## Lu4Cu3ZnO12 (Pm)
r²SCAN results
remark: the magnetic order is undecided
magnetic moment: 0.05 μB/atom

## Ti6In2N (P-3m1)
r²SCAN results
E_f: -0.66 eV per atom